Crystal & Space group & System & Functional & Remark & Adsorption energy per Cl atom (against ½ Cl2, negative if bound, without zero-point energy) [eV] \\
\hline
Os & P63/mmc, No. 194 & unsupported (0001) film with a thickness of 0.65 nm, made, 3 layers of atoms, upper face decorated with ordered chlorine adatoms at an areal density of 7.7 nm⁻² & r²SCAN & not checked against measurements; the adsorbed atoms are so close that they probably repel and overlap & -1.55 \\